Relaxed structures from a DFT study of the ligand transfer F* + HCOOH → HCOO* + HF, which hands HCOO to a top In atom (originally bonded to 3 O and 3 F) on fluorinated bixbyite In2O3(111), with 3.4 F per nm²

They can include metastable forms and reference structures, such as a clean host or a free molecule. Learned potentials proposed many of the starting structures, and made any amorphous part.

A slab (CF12H2In48O68), relaxed in r2SCAN+rVV10 with the first 43 atoms held:
131
Lattice="14.3236 0 0 -7.1618 12.4046 0 0 0 25" pbc="T T F"
F 4.151 0.143 6.001
F 12.12 3.526 6
F 5.206 8.733 6
F -0.077 6.39 6.285
F 1.662 9.144 6.285
F -1.592 9.274 6.285
O 3.451 6.006 6.653
O -3.689 6.41 6.653
O 0.23 12.391 6.653
O 8.844 3.03 6.839
O 5.36 3.228 6.839
O 7.274 6.145 6.839
O 10.521 0.148 6.889
O 2.026 3.216 6.889
O 8.93 9.039 6.889
In -1.907 5.341 7.19
In 3.485 8.084 7.189
In -1.586 11.382 7.19
In 3.672 1.929 7.34
In 7.034 1.99 7.258
In 10.812 2.217 7.339
In 9.079 5.097 7.258
In 5.366 5.315 7.258
In 6.993 8.256 7.339
In -0.003 8.269 7.433
In 1.715 5.209 7.535
In -3.512 8.311 7.536
In 1.789 11.287 7.535
In 0.351 2.24 7.654
In -5.401 10.977 7.654
In 5.042 11.591 7.654
O 1.878 0.639 7.798
O 12.827 1.309 7.797
O 6.772 10.455 7.797
O -0.246 4.362 8.107
O 3.502 10.012 8.106
O -3.265 10.432 8.107
O 5.278 0.785 8.201
O 11.001 4.179 8.202
O 5.2 7.438 8.201
O -1.668 7.31 8.318
O 1.661 7.307 8.317
O -0.001 10.191 8.318
O 7.287 2.258 9.336
O 5.412 4.943 9.342
O 8.716 5.206 9.325
O 10.544 1.854 9.534
O 7.453 8.213 9.525
O 3.472 2.353 9.567
O 1.941 4.874 9.731
O -3.909 8.283 9.703
O 1.96 11.659 9.699
O 0.295 2.018 9.836
O -5.56 11.132 9.828
O 5.262 11.646 9.816
In 2.058 0.858 10.145
In 12.529 1.35 10.141
In 6.877 10.176 10.13
In 5.403 1.305 10.212
In 10.495 4.048 10.211
In 5.57 7.062 10.201
In 0.009 4.13 10.324
In -3.577 10.321 10.302
In 3.572 10.344 10.299
In 7.141 4.147 10.363
In 8.743 1.215 10.46
In 1.781 6.926 10.484
In 8.903 6.978 10.46
In -2.058 7.389 10.466
In 0.27 10.499 10.466
In 3.799 4.219 10.564
O -0.3 6.232 10.786
O 1.897 9.031 10.767
O -1.601 9.524 10.782
O -1.916 3.393 10.939
O 5.18 9.037 10.916
O -3.264 12.359 10.914
O 6.858 0.059 11.125
O 10.845 5.928 11.121
O 3.777 6.415 11.143
O 5.553 3.075 11.398
O 8.87 3.337 11.376
O 7.009 6.045 11.372
O 12.607 0.919 12.248
O 1.65 0.934 12.3
O 7.179 10.462 12.265
O 9.104 0.858 12.459
O 9.05 7.476 12.462
O -3.875 10.194 12.504
O 3.618 10.688 12.47
O 0.29 3.92 12.56
O 3.263 4.146 12.644
O 1.496 7.001 12.789
O -1.861 7.618 12.819
O 0.381 10.222 12.797
In -0.332 6.037 12.967
In 2.115 9.115 12.956
In -1.745 9.671 12.969
In -1.702 3.041 13.106
In 5.384 9.433 13.079
In -3.636 12.3 13.073
In 7.121 12.371 13.122
In 7.325 0.013 13.321
In 3.616 6.165 13.326
In -3.654 6.338 13.32
In 10.826 0.185 13.414
In 1.881 2.794 13.444
In 8.756 9.292 13.445
In 8.965 2.96 13.457
In 5.267 3.181 13.489
In 7.331 6.293 13.453
O -1.998 5.05 13.74
O 3.816 8.222 13.74
O -1.761 11.588 13.767
O 3.752 1.782 13.91
O 7.066 2.117 13.887
O 8.998 5.051 13.876
O 5.538 5.247 13.858
O 10.887 2.249 13.998
O 6.936 8.312 13.994
F -0.158 1.801 14.241
F -5.568 11.393 14.305
F 5.488 11.458 14.296
F -4.118 8.139 14.638
F 1.953 11.894 14.618
F 2.646 5.628 15.095
O 1.776 2.851 15.638
H 3.215 4.709 15.864
C 2.724 2.946 16.43
O 3.556 3.918 16.492
H 2.889 2.161 17.176

A slab (CF12H2In48O68), relaxed in r2SCAN+rVV10 with the first 43 atoms held:
131
Lattice="14.3236 0 0 -7.1618 12.4046 0 0 0 25" pbc="T T F"
F 4.151 0.143 6.001
F 12.12 3.526 6
F 5.206 8.733 6
F -0.077 6.39 6.285
F 1.662 9.144 6.285
F -1.592 9.274 6.285
O 3.451 6.006 6.653
O -3.689 6.41 6.653
O 0.23 12.391 6.653
O 8.844 3.03 6.839
O 5.36 3.228 6.839
O 7.274 6.145 6.839
O 10.521 0.148 6.889
O 2.026 3.216 6.889
O 8.93 9.039 6.889
In -1.907 5.341 7.19
In 3.485 8.084 7.189
In -1.586 11.382 7.19
In 3.672 1.929 7.34
In 7.034 1.99 7.258
In 10.812 2.217 7.339
In 9.079 5.097 7.258
In 5.366 5.315 7.258
In 6.993 8.256 7.339
In -0.003 8.269 7.433
In 1.715 5.209 7.535
In -3.512 8.311 7.536
In 1.789 11.287 7.535
In 0.351 2.24 7.654
In -5.401 10.977 7.654
In 5.042 11.591 7.654
O 1.878 0.639 7.798
O 12.827 1.309 7.797
O 6.772 10.455 7.797
O -0.246 4.362 8.107
O 3.502 10.012 8.106
O -3.265 10.432 8.107
O 5.278 0.785 8.201
O 11.001 4.179 8.202
O 5.2 7.438 8.201
O -1.668 7.31 8.318
O 1.661 7.307 8.317
O -0.001 10.191 8.318
O 7.316 2.238 9.331
O 5.441 4.948 9.328
O 8.716 5.205 9.327
O 10.553 1.84 9.547
O 3.481 2.344 9.53
O 7.44 8.21 9.532
O 1.933 4.876 9.709
O -3.918 8.282 9.702
O 1.971 11.647 9.717
O 0.287 2.014 9.839
O -5.555 11.138 9.823
O 5.266 11.652 9.838
In 2.067 0.867 10.137
In 6.886 10.178 10.135
In 5.422 1.289 10.206
In 12.532 1.342 10.183
In 10.493 4.041 10.208
In 5.557 7.066 10.207
In 0.003 4.135 10.312
In -3.581 10.33 10.303
In 3.578 10.361 10.332
In 7.152 4.132 10.358
In 8.76 1.201 10.493
In 3.819 4.216 10.467
In 1.785 6.93 10.474
In 8.895 6.976 10.46
In -2.066 7.39 10.468
In 0.272 10.48 10.473
O -0.293 6.247 10.789
O 1.924 9.034 10.798
O -1.613 9.526 10.768
O -1.924 3.384 10.933
O 5.172 9.047 10.929
O -3.255 12.372 10.924
O 6.877 0.047 11.125
O 10.841 5.92 11.124
O 3.759 6.422 11.129
O 5.589 3.046 11.377
O 8.872 3.325 11.372
O 6.988 6.032 11.377
O 1.679 0.978 12.274
O 7.204 10.459 12.251
O 12.632 0.928 12.362
O 9.109 0.845 12.509
O 0.25 3.925 12.521
O 3.319 4.082 12.469
O 9.029 7.473 12.457
O -3.887 10.212 12.498
O 3.66 10.702 12.585
O 1.487 6.984 12.83
O -1.883 7.621 12.811
O 0.348 10.178 12.771
In -0.349 6.039 12.974
In 2.111 9.116 12.988
In -1.776 9.681 12.957
In -1.712 3.069 13.095
In 5.378 9.384 13.083
In -7.13 12.392 13.105
In -3.661 12.351 13.09
In 7.292 0.008 13.315
In 3.49 6.056 13.322
In 10.645 6.341 13.319
In 8.75 9.293 13.423
In 1.892 2.921 13.45
In 8.922 2.982 13.452
In 5.223 3.175 13.458
In 7.27 6.286 13.457
In 10.783 0.207 13.579
O 3.79 8.136 13.749
O -2.013 5.068 13.76
O -1.793 11.611 13.752
O 7.027 2.127 13.876
O 10.859 2.34 13.945
O 8.947 5.069 13.883
O 5.45 5.247 13.876
O 3.661 1.841 14.008
O 6.93 8.305 14.008
F 0.086 1.851 14.334
F -5.534 11.418 14.303
F 5.758 11.289 14.372
F 2.166 4.755 14.645
F -4.134 8.149 14.632
F 1.759 11.755 14.592
O 11.034 0.335 15.854
H 5.765 11.372 15.958
C 11.657 0.002 16.85
O 5.545 11.634 16.891
H 11.356 0.352 17.842

A slab (CF11HIn48O68), relaxed in r2SCAN+rVV10 with the first 43 atoms held:
129
Lattice="14.3236 0 0 -7.1618 12.4046 0 0 0 25" pbc="T T F"
F 4.151 0.143 6.001
F 12.12 3.526 6
F 5.206 8.733 6
F -0.077 6.39 6.285
F 1.662 9.144 6.285
F -1.592 9.274 6.285
O 3.451 6.006 6.653
O -3.689 6.41 6.653
O 0.23 12.391 6.653
O 8.844 3.03 6.839
O 5.36 3.228 6.839
O 7.274 6.145 6.839
O 10.521 0.148 6.889
O 2.026 3.216 6.889
O 8.93 9.039 6.889
In -1.907 5.341 7.19
In 3.485 8.084 7.189
In -1.586 11.382 7.19
In 3.672 1.929 7.34
In 7.034 1.99 7.258
In 10.812 2.217 7.339
In 9.079 5.097 7.258
In 5.366 5.315 7.258
In 6.993 8.256 7.339
In -0.003 8.269 7.433
In 1.715 5.209 7.535
In -3.512 8.311 7.536
In 1.789 11.287 7.535
In 0.351 2.24 7.654
In -5.401 10.977 7.654
In 5.042 11.591 7.654
O 1.878 0.639 7.798
O 12.827 1.309 7.797
O 6.772 10.455 7.797
O -0.246 4.362 8.107
O 3.502 10.012 8.106
O -3.265 10.432 8.107
O 5.278 0.785 8.201
O 11.001 4.179 8.202
O 5.2 7.438 8.201
O -1.668 7.31 8.318
O 1.661 7.307 8.317
O -0.001 10.191 8.318
O 7.309 2.251 9.326
O 5.468 4.96 9.336
O 8.733 5.24 9.342
O 10.547 1.84 9.526
O 3.487 2.348 9.532
O 7.459 8.216 9.562
O 1.943 4.876 9.703
O -3.915 8.282 9.726
O 1.966 11.644 9.703
O 0.292 2.021 9.822
O -5.565 11.138 9.831
O 5.256 11.649 9.828
In 2.063 0.874 10.145
In 12.535 1.355 10.134
In 6.874 10.187 10.143
In 5.419 1.293 10.209
In 10.491 4.047 10.203
In 5.581 7.069 10.211
In 0.004 4.137 10.304
In -3.586 10.334 10.313
In 3.566 10.336 10.305
In 7.178 4.145 10.366
In 8.751 1.202 10.458
In 3.835 4.223 10.461
In 1.787 6.919 10.468
In -2.067 7.391 10.484
In 0.268 10.488 10.464
In 8.912 6.998 10.555
O -0.3 6.248 10.78
O 1.888 9.023 10.783
O -1.608 9.53 10.78
O -1.928 3.393 10.918
O 5.172 9.044 10.921
O -3.264 12.376 10.93
O 6.87 0.042 11.119
O 3.773 6.428 11.126
O 10.831 5.919 11.15
O 5.612 3.054 11.377
O 8.888 3.308 11.369
O 7.036 6.059 11.398
O 1.652 0.995 12.268
O 12.632 0.951 12.27
O 7.142 10.497 12.29
O 9.108 0.826 12.46
O 0.277 3.924 12.479
O 3.344 4.081 12.461
O -3.905 10.21 12.507
O 3.607 10.657 12.508
O 9.116 7.49 12.622
O 1.489 6.962 12.807
O -1.877 7.615 12.838
O 0.367 10.205 12.817
In -0.341 6.017 12.964
In 2.091 9.078 12.969
In -1.77 9.684 12.951
In -0.018 0.03 13.134
In -1.691 3.023 13.082
In 5.322 9.397 13.085
In -3.682 12.345 13.1
In 3.502 6.047 13.322
In 10.668 6.195 13.348
In 0.151 12.397 13.318
In 10.826 0.172 13.445
In 1.901 2.926 13.42
In 8.664 9.369 13.43
In 8.939 2.907 13.451
In 5.236 3.157 13.457
In 7.274 6.267 13.487
O -1.968 4.99 13.738
O -1.793 11.61 13.744
O 3.762 8.126 13.759
O 7.031 2.082 13.875
O 8.915 4.98 13.852
O 5.457 5.227 13.883
O 6.864 8.289 13.949
O 3.66 1.839 13.998
O 10.885 2.239 13.993
F 0.019 1.91 14.301
F -5.576 11.541 14.278
F 5.483 11.52 14.309
F 2.162 4.756 14.624
F 1.94 11.899 14.637
O -3.645 7.095 15.339
O -4.666 9.115 15.328
C -4.053 8.154 15.864
H -3.84 8.274 16.939

A slab (CF11HIn48O68), relaxed in r2SCAN+rVV10 with the first 43 atoms held:
129
Lattice="14.3236 0 0 -7.1618 12.4046 0 0 0 25" pbc="T T F"
F 4.151 0.143 6.001
F 12.12 3.526 6
F 5.206 8.733 6
F -0.077 6.39 6.285
F 1.662 9.144 6.285
F -1.592 9.274 6.285
O 3.451 6.006 6.653
O -3.689 6.41 6.653
O 0.23 12.391 6.653
O 8.844 3.03 6.839
O 5.36 3.228 6.839
O 7.274 6.145 6.839
O 10.521 0.148 6.889
O 2.026 3.216 6.889
O 8.93 9.039 6.889
In -1.907 5.341 7.19
In 3.485 8.084 7.189
In -1.586 11.382 7.19
In 3.672 1.929 7.34
In 7.034 1.99 7.258
In 10.812 2.217 7.339
In 9.079 5.097 7.258
In 5.366 5.315 7.258
In 6.993 8.256 7.339
In -0.003 8.269 7.433
In 1.715 5.209 7.535
In -3.512 8.311 7.536
In 1.789 11.287 7.535
In 0.351 2.24 7.654
In -5.401 10.977 7.654
In 5.042 11.591 7.654
O 1.878 0.639 7.798
O 12.827 1.309 7.797
O 6.772 10.455 7.797
O -0.246 4.362 8.107
O 3.502 10.012 8.106
O -3.265 10.432 8.107
O 5.278 0.785 8.201
O 11.001 4.179 8.202
O 5.2 7.438 8.201
O -1.668 7.31 8.318
O 1.661 7.307 8.317
O -0.001 10.191 8.318
O 7.309 2.245 9.328
O 5.44 4.95 9.327
O 8.716 5.209 9.325
O 10.555 1.84 9.545
O 3.477 2.344 9.528
O 7.441 8.213 9.533
O 1.93 4.874 9.709
O -3.913 8.281 9.7
O 1.975 11.645 9.717
O 0.283 2.014 9.838
O -5.556 11.137 9.824
O 5.266 11.651 9.842
In 2.064 0.866 10.138
In 6.888 10.179 10.142
In 5.415 1.29 10.206
In 12.533 1.339 10.19
In 10.494 4.043 10.209
In 5.557 7.066 10.207
In -0.001 4.132 10.316
In -3.576 10.328 10.303
In 3.582 10.357 10.334
In 7.15 4.137 10.357
In 8.752 1.206 10.469
In 3.817 4.216 10.464
In 1.783 6.927 10.472
In 8.898 6.978 10.458
In -2.063 7.39 10.468
In 0.276 10.484 10.475
O -0.292 6.243 10.79
O 1.925 9.034 10.8
O -1.601 9.523 10.771
O -1.928 3.377 10.944
O 5.177 9.046 10.934
O -3.261 12.372 10.924
O 6.867 0.045 11.118
O 10.847 5.921 11.124
O 3.758 6.425 11.128
O 5.584 3.049 11.373
O 8.87 3.335 11.369
O 6.989 6.034 11.375
O 1.673 0.984 12.27
O 7.195 10.467 12.268
O 12.634 0.921 12.383
O 9.085 0.855 12.475
O 0.242 3.921 12.528
O 3.312 4.083 12.464
O 9.037 7.476 12.452
O -3.876 10.196 12.483
O 3.678 10.694 12.603
O 1.487 6.98 12.828
O -1.875 7.622 12.815
O 0.367 10.194 12.791
In -0.35 6.034 12.977
In 2.117 9.103 12.985
In -1.767 9.682 12.957
In -1.725 3.068 13.109
In 5.388 9.368 13.091
In -3.664 12.346 13.091
In -7.116 12.395 13.127
In 7.277 0.027 13.318
In 3.489 6.052 13.323
In 10.647 6.346 13.32
In 8.757 9.293 13.424
In 10.739 0.234 13.536
In 1.89 2.921 13.451
In 8.91 2.996 13.45
In 5.214 3.179 13.454
In 7.272 6.279 13.454
O -1.796 11.611 13.749
O -2.016 5.069 13.763
O 3.793 8.129 13.755
O 7.019 2.142 13.867
O 8.948 5.077 13.885
O 5.447 5.247 13.872
O 3.659 1.842 14.004
O 10.836 2.348 13.961
O 6.94 8.288 14.001
F -5.444 11.437 14.28
F 0.096 1.848 14.351
F 2.167 4.756 14.644
F -4.133 8.152 14.634
O 6.042 11.166 14.621
F 1.732 11.91 14.643
C 5.394 11.609 15.636
O 4.352 12.269 15.562
H 5.797 11.372 16.63
